Calculated properties

With hybrid DFT (HSE06), we obtain for SnMn3N [No. 166] (ε_biax = +2.4% in the (0001) plane) a theoretical band gap of 0.00 eV.